Calculated properties

Task: estimate the r2SCAN result for Al3Sc (L12, Cu3Au structure type), Σ5 (310)[001] symmetric tilt GB, Cl on Al site (substituting for Al 1.3 Å from the boundary plane, one solute atom per 1.06 nm²) (remark: not checked against measurements; the solute relaxes over 1 Å off that site).
Answer: E_seg relative to a substitutional site in bulk Al3Sc (negative if bound) -1.80 eV